Simulation summary

- cubic RuTi (space group No. 221), neutral V_Ru, referenced to elemental Ru: RPBE on rescaled r2SCAN geometries (remark: not checked against measurements) defect formation enthalpy ΔHf 2.50 eV
- orthorhombic ZrP2 (space group No. 62): optB88-vdW//rev-vdW-DF2 (remark: not checked against measurements) enthalpy of formation (from solid Zr and black phosphorus) -1.02 eV per atom
- H at an interstitial site in amorphous In-Ga oxide (In:Ga = 1:1 at. ratio), N = 180 atoms, sample 8: HSE06 (relaxed in HSE06) + transition-state theory with r2SCAN prefactors (remark: a learned potential made the glass; the activation energy is too high, to judge by measurements) activation energy for defect diffusion (charge +1, 100–400 °C) 1.53 eV, lg(D0 / cm² s⁻¹), charge state +1, Arrhenius fit over 100–400 °C -0.6
- bixbyite Y2O3, Mo_i: DD-RSH-CAM (remark: a lower state may be missing; less sure for a partly filled d or f shell; the host's gap may be too wide; this method missed its lab check) trap level Et − Ev (5+/4+) 1.73 eV, trap depth Ec − Et (5+/4+) 5.35 eV, trap level Et − Ev (4+/3+) 2.36 eV, trap depth Ec − Et (4+/3+) 4.72 eV, trap level Et − Ev (3+/2+) 4.16 eV, trap depth Ec − Et (3+/2+) 2.92 eV